DFT results

At the r²SCAN level, Pd9Si2 (Pnma, No. 62) shows a bulk elastic modulus of 178 GPa. At the r²SCAN level, WC-type zirconium monotelluride shows a heat of formation of -1.03 eV/atom. At the r2SCAN+rVV10 level, FeBeTe2 (P-4m2, No. 115) shows a density ρ of 5.35 g/cm3, an E_compound − E_competing phases of 108 meV atom⁻¹ and an E_coh of 3.63 eV/atom. At the PBEsol+DMFT at 600 K level, bilayer calcium ruthenate (Ca3Ru2O7) (Cmc21, No. 36) shows a share of the density of states projected onto magnetic ions at the poorer edge of that gap of 0.00 %.